formula, case, method, remark, "infrared intensity I_⊥ (per cell, field perpendicular to the surface plane) [km/mol]"
Si(001)-2x1 with a chemisorbed Cl layer, "band of the symmetric Si-Cl stretch of Cl bonded to Si (mixed with the motion of the slab's own bonds; Si-Si stretch of Si bonded to three Cl and Si; one mode per cell) at the reacting site after the step SiCl2(g) + Cl* → SiCl3* (at a surface Si atom), 2.4 nm² per periodic cell", r2SCAN+rVV10, "not checked against measurements; this method's intensities are noisy on Si and Ge, and weak ones by twofold or more; the product may have lower forms; less sure, as it couples to atoms that were held", 2.9
α-cristobalite SiO₂(101) surface with 4.9 single silanol groups per nm², "band of the Si-H stretch of SiH2 bonded to two O (2 modes per cell) at the reacting site after the step O-SiH2I* + H2O → O-SiH2(OH)* + HI (earlier: SiH2I2 binds at O-H and loses I as HI), 1.6 nm² per periodic cell", PBEsol, not checked against measurements; the product may have lower forms, 48